According to DFT-PBEsol, Cu3Fe2Co (Pm) (at 2 GPa) has an atomic volume of 11.1 Å³ per atom. At the PET-OMat-S (machine-learned potential) level, cubic Nd3FeSn (Pm-3m) shows an atomic volume of 28.3 Å³ per atom.